Crystal & Space group & System & Method & ΔE$_f$ [eV] \\
\hline
Hg$_2$SiS$_4$ & I$\bar{4}$ & neutral $\mathrm{Va_{Si}}$, 35-atom cell, from the pure elements & DFT-PBEsol & 4.18 \\